Computed values

* Al(CH3)3* + ZrI4* → Al(CH3)3I* + ZrI3* on the Al-terminated (110) surface of D0₂₃ ZrAl3: harmonic transition-state theory on optB88-vdW//rev-vdW-DF2 (remark: the same calculation in rev-vdW-DF2 missed its lab check on barriers; close to its periodic image, so may depend on the cell's size; the path's real top is probably higher; only an estimate, as no saddle converged) log10 of the forward rate constant in s⁻¹ at 200 °C, per site at unit coverages -6.5, log10 of the forward rate constant in s⁻¹ at 300 °C, per site at unit coverages -3.3, log10 of the forward rate constant in s⁻¹ at 400 °C, per site at unit coverages -1.1
* α-cristobalite SiO2(101) with 4.9 single silanols per nm², band of the symmetric Si-C stretch of CH3 bonded to Si (mixed with the symmetric Si-O stretch of O bonded to two Si; motion of the slab's own bonds; one mode per cell) at the reacting site after the step O-H* + SiMe3Cl → O-SiMe2Cl* + CH4, 1.6 nm² cell: DFT (PBEsol) (remark: not checked against measurements; the product may have lower forms; less sure, as it couples to atoms that were held; rough, from few k-points) integrated IR absorption intensity per cell, summed over both in-plane polarisations 23 km/mol
* OH-terminated amorphous InGaZnO4 (6.9 OH nm⁻²), Cl atom (in ClH2OSi; bonded to Si; accepting an H bond from O) of the adsorbed product of the step O-SiHCl2* + H2O → O-SiHCl(OH)* + HCl (earlier: SiHCl3 binds at O-H and loses Cl as HCl), 0.86 nm⁻² coverage: r²SCAN+rVV10 (remark: one small patch, and a learned potential made the glass; the surface is metastable, as it has a lower form; the product may have lower forms) bond length d(Cl-Si) 2.12 Å, H···acceptor distance of the hydrogen bond accepted from O 2.44 Å, height h above the top non-H atom of the adsorbate-free slab -1.0 Å
* sapphire (Al2O3), (Ge_Al + Si_Al) complex, ground-state configuration in each charge state: HSE06 hybrid DFT (remark: not checked against measurements) relaxation volume ΔV_rel of the 0 charge state 8.5 Å^3, biaxial strain coefficient of the formation energy, (001) plane, tensile strain positive, charge state q = 0 -263 meV/%, strain derivative of the defect formation energy under uniaxial tension along [100], charge state 0 -92 meV/%
* HfO2(-111) (monoclinic), bare then modified, O ⟶ 2 Cl at 5.3 nm⁻², recoil ejection of HfCl2 from the surface, single trajectory, E_recoil = 19.99 eV, HfCl2 with its bridging ligands kicked collectively along the outward normal, 4 Hf–O + 2 Cl–Hf bonds to the surface, Hf depth 5.73 Å below the top atom, cell area 1.31 nm², 0 K, leaving fragment = kicked atoms + ligands still attached − any lost: r²SCAN molecular dynamics (remark: may be off, as the trajectory didn't conserve energy well) sum of the atomic-sphere magnetic moments of the departing fragment at 363.38 fs 0.00 μB, sum of the atomic-sphere magnetic moments of the departing fragment at 404.12 fs 0.00 μB, sum of the atomic-sphere magnetic moments of the departing fragment at 448.19 fs 0.00 μB, sum of the atomic-sphere magnetic moments of the departing fragment at 492.64 fs 0.00 μB
* bare GaN (10-10) substrate, N atom (bonded to 2 C, and to Ga of the surface) of intact adsorbed pyridine, 1.01 nm⁻² coverage: r²SCAN+rVV10 bond length d(N-C) 1.34 Å, N(adsorbate)-Ga(surface) bond distance 2.07 Å, height h above the top non-H atom of the adsorbate-free slab 2.0 Å
* AlN(10-10) with full NH2 coverage of the surface Al sites and full H coverage of the surface N sites (one per site), reaction N-AlMe(OiPr)* + N2H4 → N-Al(OiPr)(NHNH2)* + CH4 (co-reactant's ligand exchange; following N-H* + AlMe2(OiPr) → N-AlMe(OiPr)* + CH4; the grafted Al is bonded to one N and one NH2 of the surface), A = 0.93 nm² per surface cell: transition-state theory on RPBE//r²SCAN+rVV10 (remark: r2SCAN+rVV10 missed its lab check on barriers; a higher saddle may lie on the way; a lower path may exist) log10(rate/s⁻¹) per free site from the gas at 1 Torr, 100 °C -20.6, log10(rate/s⁻¹) per free site from the gas at 1 Torr, 200 °C -15.8, log10(rate/s⁻¹) per free site from the gas at 1 Torr, 300 °C -12.6, log10(rate/s⁻¹) per free site from the gas at 1 Torr, 400 °C -10.4
* H/Si(111) at 1 ML coverage (one H atop each surface Si), band of the symmetric Si-C stretch of CH3 bonded to Si (mixed with the bend of SiH bonded to three Si; one mode per cell) at the reacting site after the step Si-H* + SiMe3(NMe2) → Si-SiMe3* + HNMe2, in-plane cell area of 1.2 nm²: DFT (PBEsol) (remark: the product may have lower forms) d_avg of the bonds involved in the stretching mode 1.877 Å
* ordered Hf0.5Zr0.5O2 [Pc], (Al_Hf + N_O) complex, polar orthorhombic phase, Hf and Zr in alternate (001) planes, charge +1, spin 1/2, on the O site with 2 Hf and 1 Zr at a mean 2.11 Å, about C1 symmetry, nucleus: Zr with 6 O at 2.03 to 2.22 Å and 1 N at 2.36 Å, 2.36 Å from the atom with the most spin: HSE06 hybrid DFT (remark: the isotropic part lacks core polarization) ⁹¹Zr anisotropic hyperfine coupling constant b (A∥ = a + 2b) 0.49 MHz
* reaction Si2H6* → 2 SiH3* on Si-terminated IrSi(011) (axes b < a < c) precovered with 4.4 PF3 per nm², in-plane cell area 1.57 nm²: rev-vdW-DF2 (remark: this method missed its lab check on clean surfaces' barriers; only an estimate, as no saddle converged; it binds differently on the clean surface; the clean surface's value is doubtful; further bonds break past the saddle) transition-state energy relative to that on the clean surface, both referenced to the gas phase 0.87 eV
* AlCl_ads → Al_ads + Cl_ads on the (100) surface of rhodium: rev-vdW-DF2 (remark: this method missed its lab check) activation energy (Ea) relative to the adsorbed reactant state 0.70 eV, ETS relative to the gas-phase reactant -3.08 eV
* O2 adsorbed on hydroxylated tetragonal SrTiO3(001), SrO-terminated, with 3.3 OH bridging two Sr and 3.3 lattice OH per nm², not dissociated, surface concentration 0.83E14 cm-2: RPBE-D3//r²SCAN+rVV10 (remark: not checked against measurements; the real surface's reconstruction is left out; the surface is metastable, as it has a lower form) adsorption energy E_ads (negative = exothermic) -0.10 eV
* amorphous InGaO_x (In/Ga = 1/2), 48 Ga atoms, no defects, quench #8: LAK on r²SCAN geometries (remark: such values missed their lab check; a learned potential made the glass) average magnitude of the ⁷¹Ga quadrupole coupling constant C_Q over all Ga atoms 16.9 MHz, ⁷¹Ga QCC C_Q (mean magnitude over the 31 atoms with oxygen coordination number 4) 16.2 MHz, ⁷¹Ga QCC C_Q (mean magnitude over the 15 atoms with oxygen coordination number 5) 19.0 MHz
* MgO [Fm-3m], C on O's site, net spin 1 μB at charge +3 and 2 μB at charge +2, in a metastable form at charge +3: r2SCAN meta-GGA (remark: it has rearranged away from the named sites; one charge is never the lowest (negative U); from an extrapolated curve; such values missed their lab check) Franck–Condon energy EFC in final charge state +3, from the ground-state geometry of initial charge state +2 1.58 eV
* H/Ru(0001) (1 ML, fcc hollow), N atom (in a molecule with no bond to the surface; bonded to 2 C and Hf; one of 3 alike) of intact adsorbed HfCp(NMe2)3, 0.99 nm⁻² coverage: r²SCAN ΔSCF on r²SCAN+rVV10 geometries (remark: its lab check passed, but had no case like this; at best metastable, as a reacted form is lower) N 1s BE (vs. EF, one-point calibration to experiment) 397.24 eV
* monoclinic ZrO2, (Al_Zr + Al_Zr) complex, charge -1, spin 1/2, about C1 symmetry, nucleus: Al with 4 O at 1.84 to 1.88 Å, part of the defect, 2.65 Å from the atom with the most spin: HSE06 hybrid DFT (remark: this charge is never the stable one; the isotropic part lacks core polarization) smallest-magnitude principal value of the ²⁷Al hyperfine tensor -11.2 MHz, intermediate-magnitude principal value of the ²⁷Al hyperfine tensor -12.1 MHz, largest-magnitude principal value of the ²⁷Al hyperfine tensor -12.5 MHz
* gaseous SnHBr, name: bromohydridotin: binary-encounter-Bethe (BEB) theory on G0W0 levels//ωB97X-D3(BJ) (remark: not checked against measurements) total electron-impact ionization cross section at 70 eV 9.48 Å², total electron-impact ionization cross section at 100 eV 8.58 Å², total electron-impact ionization cross section at 200 eV 6.14 Å², total electron-impact ionization cross section at 500 eV 3.33 Å², total electron-impact ionization cross section at 1000 eV 1.95 Å²
* β-Si3N4(0001) with 6.0 NH2/nm² and 6.0 NH/nm², those unreacted N-H bonds that were held in place (10 per cell) around the step N-H* + HfI4 → N-HfI3* + HI, in-plane cell area of 1.5 nm²: finite-field PBEsol (remark: not checked against measurements; the product may have lower forms; each bond is taken as a local mode) total integrated IR intensity of their stretching bands after the step (out-of-plane polarization) 86 km/mol
* B diffusion into the Sc-terminated ScSi(010) surface, lattice parameters c < a < b, B coverage 1.7 nm⁻², from the lowest-energy surface site to the lowest-energy site no deeper than 2.15 Å: RPBE on rescaled rev-vdW-DF2 geometries (remark: not checked against measurements) Ea (overall, without ZPE) 0.48 eV
* non-crystalline HfO2 layer over a non-crystalline InGa3Zn2O8 underlayer, O atom (bonded to 1 Ga at 1.96 Å, 1 Hf at 2.02 Å and 2 Zn at 2.11 to 2.14 Å; 5.0 Å from the defect's centre; 0.3 Å into the amorphous InGa3Zn2O8 from the interface) at an O vacancy (charge +2; 1.1 Å into the amorphous HfO2 from the interface) in a stack: PBEsol ΔSCF on HSE06 geometries (remark: atoms' shifts narrowly missed their lab check; one small model of the interface; includes a wider rearrangement of the stack) O 1s binding energy shift relative to the average inside the defect-free amorphous InGa3Zn2O8 0.57 eV, O 1s binding energy shift due to initial-state effects, relative to the line averaged over the interior of the amorphous InGa3Zn2O8 before the defect is introduced 0.67 eV, final-state shift ΔEFS(O 1s) vs. the mean line inside a-InGa3Zn2O8 without the defect -0.10 eV
* Zn-decorated Σ3(112)/[1-10] STGB in fcc-Ir, on Ir sites, solute coverage 5.52 atoms/nm²: r²SCAN + Landauer transport (remark: this method missed its lab check on pure metals' clean boundaries; may not be converged) ΔγGB (specific resistance change from the clean GB) 0.434 fΩ m², area-normalized resistance 1.01 fΩ m², mean electron reflection probability 66.8 %, specific Landauer conductance (per unit area) 0.6627 ×10¹⁵ S/m²
* amorphous InGaZnO_x (In/Ga/Zn molar ratio 3/1/1), O atom (bonded to 1 In and 3 Zn; 2.62 Å from the defect) at interstitial H (charge -1; as H on metal; nearest metals Zn at 1.6 Å, In at 1.9 Å, In at 2.3 Å, Zn at 3.0 Å and Zn at 3.5 Å): r2SCAN meta-GGA (remark: not checked against measurements; a learned potential made the glass; usually not the lowest form at this charge; without the cell's charged background, about 0.2 eV higher per unit of positive charge; with the core hole its sign may differ) initial-state O 1s core-level shift (CLS) from the mean O binding energy in the defect-free film 0.34 eV, initial-state chemical shift of the O 1s XPS binding energy from the same atom's defect-free value -0.21 eV
* the reaction SiH3* → SiH2* + H* on Ru/Si-terminated CsCl-type RuSi(110) precovered with 14.4 Si per nm², 0.97 nm² cell: rev-vdW-DF2 (remark: not checked against measurements; the surface itself rearranges) reaction energy with each species adsorbed separately -0.09 eV
* single SnS2 sheet placed on a single polar sheet of CuGaP2Se6, √3×√3/1×1 supercell, twist angle 30°, polar layer strained to match, its polarization pointing toward SnS2, which is on its Cu side: HSE06-D3(BJ) on r²SCAN+rVV10 geometries (remark: not checked against measurements) voltage of the top-side vacuum with respect to the bottom-side vacuum 0.245 V
* CF4 on mono-H-terminated Ge(100)-(2×1), both dimer atoms carrying one H each, not dissociated, surface concentration 0.78E14 cm-2: RPBE-D3//r²SCAN+rVV10 (remark: not checked against measurements) adsorption energy E_ads (negative = exothermic) -0.10 eV